Calculated properties

| Formula | System | Theory | Remark | Transition-state energy above the adsorbed reactants [eV] | TS energy relative to isolated reactants [eV] | Backward activation energy from the adsorbed product complex [eV] | Effective activation barrier E_eff (maximum height of any state above any preceding state, desorption included) [eV] |
|---|---|---|---|---|---|---|---|
| α-cristobalite SiO2(101) with 2.4 OSiMe3 and 2.4 OH per nm² | reaction O-H* + ZnEt2 → O-ZnEt* + C2H6 (first ligand exchange), periodic cell with a 1.63 nm² cross section | r2SCAN+rVV10 | this method missed its lab check on barriers | 0.85 | 0.08 | 1.74 | 0.85 |